1. MgCdZn3Te5, (010)-oriented slab, film thickness ~9 Å, plane indexed on the ordered lattice, Se replacing the outermost Te atoms: HISS computed smallest direct gap 2.854 eV
2. Hg4ZnSe2Te3 (space group R3m), (11-20) surface, 4.4 Å film: r2SCAN computed smallest direct gap 1.664 eV
3. aragonite (CaCO3), (0 0 1)-oriented surface, 11.9 Å thick film: HSE06 computed smallest direct gap 5.516 eV
4. BiSbSeTe2 (space group No. 166), nanosheet, 1 ML: MS0 computed smallest direct gap 1.109 eV
5. Pt2S3Se (space group C2/m), sheet, 1 layer: HSE06+D3 computed smallest direct gap 2.476 eV
6. Cu2HgSiS3Se (space group No. 8): PBEsol computed smallest direct gap 0.379 eV
7. AcTlSe2 (space group R-3m), (11-20) surface, 4.5 Å film: HSE06 computed smallest direct gap 2.857 eV
8. ZrSSe(0 1 0) surface (space group No. 62), 5.8 Å thick film: PBEsol computed smallest direct gap 0.647 eV